Hg5 Se4 Te1(100) (space group I4̄m2), d_slab = 6.6 Å / r²SCAN / CBM depth below vacuum 4.55 eV
InGaAsSb (space group Pmm2), (010) surface, 19.8 Å film / GGA-PBE / work function φ 4.44 eV
Al1 Ga2 In3 Sb6 (space group P3m1), Mg replacing In (site 3 of 3), 1 out of 9 / r²SCAN / ΔE_sub 0.05 eV
I4 Mg1 Zn1 (space group P2/m) / PBE+D3(BJ) / average layer-to-layer distance 6.763 Å
TiSiO₄ (titanium orthosilicate) (space group I4̄m2), neutral Si antisite on the Ti site, -1.5% biaxial strain in the (001) plane of the ordered structure, 24-atom supercell, referenced to the pure elements / GGA-PBE / defect formation enthalpy ΔHf 1.09 eV
AlZr (space group P-6m2), W substituting for Zr, 1 in 18 / r²SCAN+rVV10 / D(E) averaged from about 0.4 eV below to about 0.4 eV above EF 0.914 states/eV per atom
Mo1 Si6 W2 (space group C222) / GGA-PBEsol (remark: without LO-TO splitting) / highest optical phonon frequency at Γ 422 cm⁻¹
Na6 Sn2 Zn1(010) (space group C2/m), d_slab = 11.0 Å / r²SCAN / surface energy per unit area 0.42 J/m2
zinc-blende magnesium selenide(110), d_slab = 8.4 Å / PBEsol+D3 / valence band maximum below the vacuum level 6.39 eV
C14 Mg₂Y (space group P6₃/mmc), neutral Mg antisite on the Y site, calculated in a cell of 36 atoms / MS2 / D(E) averaged from about 0.4 eV below to about 0.4 eV above EF 0.933 states/eV per atom
wurtzite zinc selenide(112̄0), d_slab = 6.0 Å / GGA-PBE / CBM depth below vacuum 3.54 eV; vs observed: ZnSe (F-43m): electron affinity 4.09 eV (approximate value)
W (tungsten) (space group Im3̄m), (110) facet, d_slab = 8.9 Å / BLYP+SOC (remark: doubtful: it includes the strain energy of another functional's geometry) / surface energy per unit area 2.44 J/m2; vs observed: W (Im-3m): mean surface energy 2.9 J/m² (crystal-vapour)
Ge3 Sn1 (space group Cm) / GGA-PBE / volume 27.0 Å³ per atom
Au1 Rb1 S1(100) (space group Cmcm), d_slab = 9.9 Å / PBEsol+D3(BJ) / surface energy per unit area 0.51 J/m2
CuAlSnO4 (space group Imma), neutral Sn-on-Cu antisite, 28-atom cell, from the pure elements / GGA-PBE / defect formation enthalpy ΔHf 1.28 eV
TiHfCN (space group R3m), neutral C-on-N antisite, 28-atom cell, from the pure elements / PET-MAD-S 1.6 (machine-learned potential) / defect formation enthalpy ΔHf 1.81 eV
AuCuSn2 (space group Pnnm), (100) surface, 10.5 Å film / GGA-PBEsol / surface energy per unit area 1.13 J/m2
Al4 As3 Ga4 P5 (space group Cm), neutral H interstitial defect, calculated in a cell of 32 atoms / GGA-PBEsol / theoretical largest energy gap near the Fermi level 0.859 eV / theoretical energy gap between occupied and unoccupied states 0.000 eV
Nb1 S1 Se1 (space group P6₃mc), isolated sheet, number of layers: 2 / PBE+D3(BJ) / energy of cleavage 0.57 J/m2
3C-SiC (space group F-43m) / PBE0@PBE / theoretical Eg 2.87 eV; vs observed: band gap 2.2 eV (3C, bulk)
rock-salt silver chloride (space group Fm3̄m) / GGA-PBE (remark: doubtful: it includes the strain energy of another functional's geometry) / formation energy per atom -0.45 eV atom⁻¹; vs observed: formation enthalpy -127.07 kJ/mol (298.15 K)
NbWSe3Te (space group P3m1), neutral W-on-Se antisite (site 1 of 3), 24-atom cell, from the pure elements / GGA-PBE (remark: doubtful: it includes the strain energy of another functional's geometry) / defect formation enthalpy ΔHf 5.29 eV
Mo2 S3 Te1 (space group P3m1), neutral vacancy on the Mo sublattice (next to 3 S and 3 Te), vs. pure elements, 24 atoms/cell / MACE-MPA-0 (machine-learned potential) (remark: doubtful: it includes the strain energy of another functional's geometry) / defect formation enthalpy ΔHf 2.90 eV
C6 Pb1 Si5 (space group P3m1), neutral Pb antisite on the Si site (site 5 of 5), vs. pure elements, 36 atoms/cell / WC (remark: doubtful: it includes the strain energy of another functional's geometry) / defect formation enthalpy ΔHf 3.73 eV